Calculations on monoclinic HfTi2N3 [C2/m, #12] (atomic ordering with C2/m symmetry) with DFT-PBEsol yield a near-Fermi-level density of states (DOS, window half-width ≈ 0.4 eV) of 0.412 states/eV per atom.
With MS2, we obtain for W2Mo5CrN8 [Pm] (-2% uniaxial strain along [010]) a near-Fermi-level density of states (DOS, window half-width ≈ 0.4 eV) of 0.383 states/eV per atom.
With MS2, we obtain for Zr3Mo3C2N4 [P3m1] a near-Fermi-level density of states (DOS, window half-width ≈ 0.4 eV) of 0.444 states/eV per atom.
With DFT-r2SCAN, we obtain for orthorhombic HfZrNb2O8 [Pmm2, #25] (remark: doubtful) a near-Fermi-level density of states (DOS, window half-width ≈ 0.4 eV) of 0.510 states/eV per atom.